r2SCAN+SOC gives RaPbSe2 (R-3m) (remark: doubtful) a directional harmonic mean hole mass ⟨1/mh*⟩⁻¹ of 0.532 m_e.